First-principles data

crystal & space group & system & theory & remark & result \\
\hline
Mo2VHf2 & R-3m, #166 & +1.2% uniaxial strain along [11-20] & PET-OMAD-S (machine-learned potential) & without LO-TO splitting & maximum zone-center phonon frequency (no LO-TO splitting) 223 cm⁻¹ \\
AlPd2Ga & Cmcm & - & SG4 & - & cell volume per atom 14.2 A^3/atom \\
ZnRb2O2 & Ibam, #72 & - & SevenNet-0 (machine-learned potential) & - & formation energy -1.28 eV per atom \\
Mg4SeO3 & Pm-3m, #221 & - & r2SCAN & - & crystallographic density Dx 3.730 g/cc; avg. NN distance rNN 2.319 Å; unit-cell parameter a 4.639 Å; mean O–neighbor distance (6 nearest neighbors) 2.319 Å; mean Se–neighbor distance (6 nearest neighbors) 2.319 Å \\